Simulation summary

Compound, Symmetry, Method, Result
tetragonal CsLiSe, #129, GGA-PBEsol, long-wavelength refractive index (mean over directions) 2.145; birefringence (extraordinary less ordinary index) -0.076
rhombohedral Sr2SeTe, #166, r²SCAN, long-wavelength refractive index (mean over directions) 2.248; birefringence (extraordinary less ordinary index) -0.007
trigonal SrMg2S3, #164, GGA-PBEsol, long-wavelength refractive index (mean over directions) 2.341; birefringence (extraordinary less ordinary index) 0.028
orthorhombic Sr4SeTe3, #65, GGA-PBEsol, long-wavelength refractive index (mean over directions) 2.466
tetragonal KNa3Te2, #115, GGA-PBEsol, long-wavelength refractive index (mean over directions) 2.046
hexagonal RbY2TlSe4, #187, GGA-PBEsol, long-wavelength refractive index (mean over directions) 2.621; birefringence (extraordinary less ordinary index) -0.168
hexagonal KLiS, #187, GGA-PBEsol, long-wavelength refractive index (mean over directions) 1.908; birefringence (extraordinary less ordinary index) 0.026
BeZnS2, P-4m2, GGA-PBEsol, long-wavelength refractive index (mean over directions) 2.398; birefringence (extraordinary less ordinary index) 0.026
tetragonal Zn2SnSiN4, #82, GGA-PBEsol, long-wavelength refractive index (mean over directions) 2.513
SrAl2S4, I422, GGA-PBEsol, long-wavelength refractive index (mean over directions) 2.202; birefringence (extraordinary less ordinary index) 0.122
tetragonal Na2AgPO4, #121, GGA-PBEsol, long-wavelength refractive index (mean over directions) 1.720; birefringence (extraordinary less ordinary index) -0.146
triclinic GaPS2Se2, #1, GGA-PBEsol, long-wavelength refractive index (mean over directions) 2.632